Computed values

| Formula | Case | Method | Remark | Result |
|---|---|---|---|---|
| clean, distorted cubic TaN(100) surface | Si atom (bonded to 3 C and Cl) of intact adsorbed SiMe3Cl, coverage 0.65 × 10¹⁴ cm⁻² | PBEsol ΔSCF on r²SCAN+rVV10 geometries | not checked against measurements; the thin slab distorts; the surface is metastable, as it has a lower form; the slab is probably too thin, so it may be 0.4 eV off; at best metastable, as a reacted form is lower; the hole is probably overscreened in this small cell | vacuum-referenced Si 2p3/2 binding-energy shift (work function of the adsorbate-free surface added) vs. Si bonded to 3 C and Cl in gas-phase trimethylsilyl chloride -1.15 eV |
| α-cristobalite SiO2(101) with 4.9 single silanols per nm² | Si atom (in C4H13N2Si; bonded to H and 2 N, and to O of the surface) of the adsorbed product of the step O-H* + SiH(NMe2)3 → O-SiH(NMe2)2* + HNMe2, coverage 0.61 per nm² | PBEsol ΔSCF on r²SCAN+rVV10 geometries | not checked against measurements; the product may have lower forms | core-level Si 2p3/2 binding-energy shift (relative to Si bonded to H and 3 N in gaseous SiH(NMe2)3) 1.08 eV |
| clean RuAl(110) | Si atom (in C5H16NSi2; bonded to N and 2 C, and to Ru of the surface) of reacted SiMe3(NHSiMe3) (split into C5H16NSi2 (on Ru) and CH3 (on Ru)), coverage 1.00 × 10¹⁴ cm⁻² | RPBE ΔSCF on r²SCAN+rVV10 geometries | not checked against measurements; other products may be lower | core-level Si 2p3/2 binding-energy shift (relative to Si bonded to N and 3 C in gaseous SiMe3(NHSiMe3), after adding the adsorbate-free surface's work function) -1.24 eV |
| hydroxylated α-Al2O3(0001) termination with 15.3 μ-OH/nm² | Si atom (in Cl2HSi; bonded to H and 2 Cl, and to O of the surface) of the adsorbed product of the step O-H* + SiHCl3 → O-SiHCl2* + HCl, coverage 0.73 × 10¹⁴ cm⁻² | r²SCAN ΔSCF on r²SCAN+rVV10 geometries | not checked against measurements; the product may have lower forms | Si 2p3/2 binding energy shift vs. gaseous SiHCl3 (reference Si bonded to H and 3 Cl) -2.77 eV; initial-state part of the Si 2p3/2 shift (relative to Si bonded to H and 3 Cl in gaseous SiHCl3) -1.92 eV; final-state (screening) part of the Si 2p3/2 shift (relative to Si bonded to H and 3 Cl in gaseous SiHCl3) -0.85 eV |
| O(2×2)/Ru(0001) surface with hcp-site O at 1/4 ML coverage | Si atom (bonded to H and 3 N) of intact adsorbed SiH(NMe2)3, coverage 0.99 × 10¹⁴ cm⁻² | RPBE ΔSCF on r²SCAN+rVV10 geometries | not checked against measurements; at best metastable, as a reacted form is lower | core-level Si 2p3/2 binding-energy shift (relative to Si bonded to H and 3 N in gaseous SiH(NMe2)3, after adding the adsorbate-free surface's work function) 0.30 eV |
| bare Ge(100) in the p(2×2) buckled-dimer reconstruction | Si atom (in Cl2HSi; bonded to H and 2 Cl, and to Ge of the surface) of reacted SiHCl3 (split into Cl2HSi (on Ge) and Cl (on Ge)), coverage 0.78 × 10¹⁴ cm⁻² | HSE06 ΔSCF on r²SCAN+rVV10 geometries | not checked against measurements; other products may be lower | Si 2p3/2 binding energy shift vs. gaseous SiHCl3 (reference Si bonded to H and 3 Cl) -3.08 eV |
| bare Rh(111) | Si atom (in C4H13NSi2; bonded to N and C, and to 3 Rh of the surface) of reacted SiMe3(NHSiMe3) (split into C4H13NSi2 (on Rh) and 2 × CH3 (on Rh)), coverage 1.01 per nm² | PBEsol ΔSCF on r²SCAN+rVV10 geometries | not checked against measurements; other products may be lower | core-level Si 2p3/2 binding-energy shift (relative to Si bonded to N and 3 C in gaseous SiMe3(NHSiMe3), after adding the adsorbate-free surface's work function) -0.51 eV |
| bare Co(0001) slab | Si atom (in C3H7ClSi; bonded to C and Cl, and to 2 Co of the surface) of reacted Si(nPr)Cl3 (split into C3H7ClSi (on Co) and 2 × Cl (on Co)), coverage 1.19 × 10¹⁴ cm⁻² | r²SCAN ΔSCF on r²SCAN+rVV10 geometries | not checked against measurements; other products may be lower | core-level Si 2p3/2 binding-energy shift (relative to Si bonded to C and 3 Cl in gaseous Si(nPr)Cl3, after adding the adsorbate-free surface's work function) -4.15 eV; initial-state part of the Si 2p3/2 shift (relative to Si bonded to C and 3 Cl in gaseous Si(nPr)Cl3, after adding the adsorbate-free surface's work function) -0.87 eV; final-state (screening) part of the Si 2p3/2 shift (relative to Si bonded to C and 3 Cl in gaseous Si(nPr)Cl3, after adding the adsorbate-free surface's work function) -3.28 eV |
| bare NiSi (010) substrate (Pnma axes, b < a, c) | Si atom (bonded to 2 H and 2 N, and to 2 Ni of the surface) of intact adsorbed SiH2(NMe2)2, coverage 0.89 × 10¹⁴ cm⁻² | PBEsol ΔSCF on r²SCAN+rVV10 geometries | not checked against measurements; the thin slab distorts; the surface is metastable, as it has a lower form | core-level Si 2p3/2 binding-energy shift (relative to Si bonded to 2 H and 2 N in gaseous SiH2(NMe2)2, after adding the adsorbate-free surface's work function) -0.46 eV |
| bare Mo(110) slab | Si atom (in ClSi; bonded to Cl, and to 4 Mo of the surface; one of 2 alike) of reacted Si2Cl6 (split into 2 × ClSi (on Mo) and 4 × Cl (on Mo)), coverage 0.89 × 10¹⁴ cm⁻² | PBEsol ΔSCF on r²SCAN+rVV10 geometries | not checked against measurements; other products may be lower | Si 2p3/2 core-level shift relative to Si bonded to 3 Cl and one Si in gas-phase Si2Cl6 after adding the work function of the adsorbate-free surface -4.71 eV |
| Ir(111) with one fcc-bound O atom per four top-layer Ir atoms (2×2 periodicity) | Si atom (bonded to 3 C and Cl) of intact adsorbed SiMe3Cl, coverage 0.98 × 10¹⁴ cm⁻² | r²SCAN ΔSCF on r²SCAN+rVV10 geometries | not checked against measurements; at best metastable, as a reacted form is lower | vacuum-referenced Si 2p3/2 binding-energy shift (work function of the adsorbate-free surface added) vs. Si bonded to 3 C and Cl in gas-phase trimethylsilyl chloride -0.29 eV; initial-state part of the Si 2p3/2 shift (relative to Si bonded to 3 C and Cl in gaseous SiMe3Cl, after adding the adsorbate-free surface's work function) 1.43 eV; final-state (screening) part of the Si 2p3/2 shift (relative to Si bonded to 3 C and Cl in gaseous SiMe3Cl, after adding the adsorbate-free surface's work function) -1.72 eV |
| OH- and NH-covered beta-phase Si3N4(0001) (6.0 and 6.0 per nm², respectively) | Si atom (in C3H9Si; bonded to 3 C, and to O of the surface) of the adsorbed product of the step O-H* + SiMe3(NMe2) → O-SiMe3* + HNMe2, coverage 0.67 × 10¹⁴ cm⁻² | r²SCAN ΔSCF on r²SCAN+rVV10 geometries | not checked against measurements; the surface is metastable, as it has a lower form; the product may have lower forms | Si 2p3/2 core-electron binding energy shift (ΔCEBE) from Si attached to N and 3 C in an isolated Me3SiNMe2 molecule 0.64 eV; initial-state part of the Si 2p3/2 shift (relative to Si bonded to N and 3 C in gaseous SiMe3(NMe2)) 1.37 eV; final-state (screening) part of the Si 2p3/2 shift (relative to Si bonded to N and 3 C in gaseous SiMe3(NMe2)) -0.73 eV |
| clean MgO(100) | Si atom (bonded to 2 H and 2 Cl, and to O of the surface) of intact adsorbed SiH2Cl2, coverage 0.71 × 10¹⁴ cm⁻² | HSE06 ΔSCF on r²SCAN+rVV10 geometries | not checked against measurements; a bond of the surface opens | Si 2p3/2 binding energy shift with respect to Si bound to 2 H and 2 Cl atoms in gaseous SiH2Cl2 -2.55 eV |
| bare, unpassivated amorphous InGaZnO4 | Si atom (bonded to 2 H and 2 Cl) of intact adsorbed SiH2Cl2, coverage 0.86 × 10¹⁴ cm⁻² | HSE06 ΔSCF on r²SCAN+rVV10 geometries | not checked against measurements; one small patch, and a learned potential made the glass; at best metastable, as a reacted form is lower | Si 2p3/2 binding energy shift with respect to Si bound to 2 H and 2 Cl atoms in gaseous SiH2Cl2 0.20 eV |
| clean GaAs(110) | Si atom (in C3H9Si; bonded to 3 C, and to As of the surface) of the adsorbed product of the step SiMe3(NMe2) → SiMe3* + NMe2*, coverage 0.74 × 10¹⁴ cm⁻² | r²SCAN ΔSCF on r²SCAN+rVV10 geometries | not checked against measurements; the product may have lower forms | Si 2p3/2 core-electron binding energy shift (ΔCEBE) from Si attached to N and 3 C in an isolated Me3SiNMe2 molecule -0.67 eV; initial-state part of the Si 2p3/2 shift (relative to Si bonded to N and 3 C in gaseous SiMe3(NMe2)) 1.31 eV; final-state (screening) part of the Si 2p3/2 shift (relative to Si bonded to N and 3 C in gaseous SiMe3(NMe2)) -1.98 eV |
| clean AlN(10-10) | Si atom (in F3Si; bonded to 3 F, and to N of the surface) of reacted SiF4 (split into F3Si (on Al and N) and F (on Al)), coverage 1.08 × 10¹⁴ cm⁻² | HSE06 ΔSCF on r²SCAN+rVV10 geometries | not checked against measurements; other products may be lower | Si 2p3/2 CLS relative to Si coordinated to 4 F in an isolated SiF4 molecule -2.85 eV |